Calculated properties

| compound | theory | remark | electron barrier [eV] | hole barrier [eV] |
|---|---|---|---|---|
| rhombohedral BiAlO₃(112̄0) contacted by cubic TiRu(110) | r2SCAN+rVV10 with HSE06 band edges | this method failed a lab check: a barrier's change between two metals on one substrate | 0.957 | 2.72 |
| triclinic HfZrO₄(001) [baddeleyite (001)] contacted by hexagonal Tb(101̄0), fit 2 | r2SCAN+rVV10 with HSE06 band edges | this method failed a lab check: a barrier's change between two metals on one substrate; 4f levels left out | 0.753 | 4.62 |